Calculated properties

- francium thallium chloride (FrTl2Cl3) (I4/mmm, #139): DD-PBE0 computed widest gap in the density of states around EF 5.239 eV, computed highest occupied to lowest unoccupied eigenvalue gap 5.239 eV
- La4Y2PSb5 (P-1, #2): PET-OMat-S (machine-learned potential) cell volume per atom 32 Å³/atom
- gadolinium thallium selenide (GdTlSe2) (R-3m, #166), (11-20) facet, 8.3 Å slab: r2SCAN meta-GGA (remark: doubtful: it includes the strain energy of another functional's geometry) surface energy per unit area 0.6 J/m2
- Sr2SnS3Se (Ama2), neutral Se vacancy, 28-atom cell, from the pure elements: r2SCAN meta-GGA formation enthalpy 1.8 eV
- lanthanum nickel gallium germanide (La2Ni3GaGe4) (P-4m2, #115), neutral Ge interstitial, 30 atoms/cell: GGA-PBEsol near-Fermi-level density of states (DOS, window half-width ≈ 0.4 eV) 0.388 states/eV per atom
- FeCoPBr (Pmm2, #25), free-standing 2D crystal, 3 layers thick: rev-vdW-DF2 near-Fermi-level density of states (DOS, window half-width ≈ 0.2 eV) 0.697 states/eV per atom
- wurtsalt ZnZrN2 (P3m1, #156), (11-20) facet, 9.8 Å slab: HISS computed electronic band gap 3.7 eV
- barium cobalt nitride (BaCo2N2), (101) slab, approximately 8 Å thick, indexed in the unit cell of the ordered structure: HSE06 hybrid DFT computed electronic band gap 0.0 eV
- BaIn3Bi2 (C2/m): GGA-PBEsol θD^el 125.2 K
- potassium cyanide (Cc, #9), (010) facet, 4.4 Å slab: HSE12 computed electronic band gap 7.4 eV
- Sr6Pt2Pd (P-31m), (11-20) surface, 11.0 Å film: GGA-PBEsol surface energy per unit area 0.7 J/m2
- Ti2Ta2Zn (Fmmm), (100) surface, 6.9 Å film: r2SCAN+SOC work function Φ 3.9 eV
- titanium niobium carbide (Ti4NbC4) (I4/m, #87), substitutional Si on the C site, substitution level 1/16: GGA-PBEsol substitution energy 3.1 eV
- Al5P3AsSb (R3m, #160), substitutional S on the As site, substitution level 1/4: HSE06 hybrid DFT computed widest gap in the density of states around EF 0.489 eV, computed highest occupied to lowest unoccupied eigenvalue gap 0.000 eV
- intermetallic CrRu2Co (P4/mmm, #123): r2SCAN meta-GGA (remark: doubtful) unit-cell parameter a 3.773 angstrom, lattice parameter c 3.593 angstrom
- IrAu2Zn5 (I4/mmm), (100) surface, 10.0 Å film: r2SCAN+SOC (remark: doubtful: the cells may differ in a second way, such as a distortion that only some of them made, so their differences needn't come from the stated change) work function Φ 4.6 eV
- intermetallic WPt12 (Im-3, #204), (001) facet, 7.4 Å slab: GGA-PBEsol surface energy per unit area 2.1 J/m2
- fluorite-type AuIn2, substitutional Ru on the In site, x_Ru = 6.25%: r2SCAN meta-GGA near-Fermi-level density of states (DOS, window half-width ≈ 0.4 eV) 0.431 states/eV per atom
- Pd4Cu3Al2 (P-3m1): GGA-PBEsol lowest Γ-point phonon frequency excluding acoustic modes (imaginary reported as negative) 86.05 cm^-1
- manganese nickel sulfide (MnNiS4) (C2/m, #12): PET-OMat-S (machine-learned potential) (remark: doubtful: it includes the strain energy of another functional's geometry) enthalpy of formation -0.4 eV per atom
- intermetallic Mg3Hf2TiPd6 (Cmmm, #65): HSE06 hybrid DFT cell volume per atom 17 Å³/atom
- Sr2SbBr (I41/amd, #141), (100) facet, 9.7 Å slab: HISS+SOC E_vac − E_CBM 2.1 eV
- Hf2CSn (R-3m), neutral Hf interstitial, 28-atom cell: HSEsol near-Fermi-level density of states (DOS, window half-width ≈ 0.4 eV) 0.358 states/eV per atom
- caesium hydride (P63/mmc, #194): HSE06 hybrid DFT computed minimum direct band gap 3.090 eV; vs expt.: CsH (Fm-3m): band gap 4.4 eV (at zero pressure)